## BaPd3Ge (#74)
DFT (r2SCAN) results
G: 26.9 GPa
Young's modulus: 73.2 GPa
Poisson's ratio: 0.36
crystal density: 8.07 g/cm³
bulk modulus of elasticity: 84.9 GPa
universal anisotropy index (5G_V/G_R + K_V/K_R − 6): 0.80

## La5BiAs4 (#166)
r2SCAN+rVV10 results
G: 39.8 GPa
Young's modulus: 99.7 GPa
Poisson's ratio: 0.25
crystal density: 6.51 g/cm³
bulk modulus of elasticity: 67.4 GPa
universal anisotropy index (5G_V/G_R + K_V/K_R − 6): 1.0

## Hf3Zr3MnTe2 (#189)
DFT (r2SCAN) results
G: 56.3 GPa
Young's modulus: 145 GPa
Poisson's ratio: 0.29
crystal density: 9.75 g/cm³
bulk modulus of elasticity: 113 GPa
universal anisotropy index (5G_V/G_R + K_V/K_R − 6): 0.50

## K2CrCl5·H2O (Pnma)
r2SCAN+U results
G: 8.3 GPa
Young's modulus: 21.4 GPa
Poisson's ratio: 0.29
crystal density: 2.33 g/cm³
bulk modulus of elasticity: 15.9 GPa
universal anisotropy index (5G_V/G_R + K_V/K_R − 6): 1.7

## PdCu2Zn5 (#139)
DFT (r2SCAN) results
G: 35.0 GPa
Young's modulus: 96.5 GPa
Poisson's ratio: 0.38
crystal density: 8.84 g/cm³
bulk modulus of elasticity: 133 GPa
universal anisotropy index (5G_V/G_R + K_V/K_R − 6): 12

## ZnPt3O6 (Cmmm)
DFT (r2SCAN) results
G: 68.4 GPa
Young's modulus: 186 GPa
Poisson's ratio: 0.36
crystal density: 11.1 g/cm³
bulk modulus of elasticity: 221 GPa
universal anisotropy index (5G_V/G_R + K_V/K_R − 6): 3.2

## V2W3Cr (#65)
DFT (r2SCAN) results
G: 105 GPa
Young's modulus: 280 GPa
Poisson's ratio: 0.33
crystal density: 13.8 g/cm³
bulk modulus of elasticity: 274 GPa
universal anisotropy index (5G_V/G_R + K_V/K_R − 6): 0.30

## La3GaO (#221)
r2SCAN+rVV10 results
G: 40.4 GPa
Young's modulus: 103 GPa
Poisson's ratio: 0.27
crystal density: 6.73 g/cm³
bulk modulus of elasticity: 75.1 GPa
universal anisotropy index (5G_V/G_R + K_V/K_R − 6): 0.23

## LaTaS4 (#141)
r2SCAN+rVV10 results
G: 15.8 GPa
Young's modulus: 43.3 GPa
Poisson's ratio: 0.37
crystal density: 4.42 g/cm³
bulk modulus of elasticity: 55.0 GPa
universal anisotropy index (5G_V/G_R + K_V/K_R − 6): 8.5

## K2Cu5Te5 (#63)
r2SCAN+rVV10 results
G: 14.6 GPa
Young's modulus: 38.0 GPa
Poisson's ratio: 0.30
crystal density: 5.70 g/cm³
bulk modulus of elasticity: 30.8 GPa
universal anisotropy index (5G_V/G_R + K_V/K_R − 6): 0.82

## YBiFe6(BO3)8 (#3)
r2SCAN+U results
G: 62.9 GPa
Young's modulus: 169 GPa
Poisson's ratio: 0.34
crystal density: 4.55 g/cm³
bulk modulus of elasticity: 171 GPa
universal anisotropy index (5G_V/G_R + K_V/K_R − 6): 1.2

## Ba3In2O5F2 (#139)
DFT (r2SCAN) results
G: 39.0 GPa
Young's modulus: 103 GPa
Poisson's ratio: 0.32
crystal density: 6.29 g/cm³
bulk modulus of elasticity: 96.0 GPa
universal anisotropy index (5G_V/G_R + K_V/K_R − 6): 0.37

## NaDyPd6O8 (#200)
DFT (r2SCAN) results
G: 52.0 GPa
Young's modulus: 142 GPa
Poisson's ratio: 0.37
crystal density: 8.31 g/cm³
bulk modulus of elasticity: 181 GPa
universal anisotropy index (5G_V/G_R + K_V/K_R − 6): 0.68

## Sc2NiIrAl4 (#38)
DFT (r2SCAN) results
G: 62.5 GPa
Young's modulus: 160 GPa
Poisson's ratio: 0.28
crystal density: 5.64 g/cm³
bulk modulus of elasticity: 119 GPa
universal anisotropy index (5G_V/G_R + K_V/K_R − 6): 0.64

## SrSn3Br8 (#166)
r2SCAN+rVV10 results
G: 7.3 GPa
Young's modulus: 19.2 GPa
Poisson's ratio: 0.31
crystal density: 4.35 g/cm³
bulk modulus of elasticity: 16.0 GPa
universal anisotropy index (5G_V/G_R + K_V/K_R − 6): 0.61

## C18H12O14Yb2 (#2)
r2SCAN+rVV10 results
G: 13.8 GPa
Young's modulus: 36.6 GPa
Poisson's ratio: 0.32
crystal density: 2.75 g/cm³
bulk modulus of elasticity: 25.8 GPa
universal anisotropy index (5G_V/G_R + K_V/K_R − 6): 4.6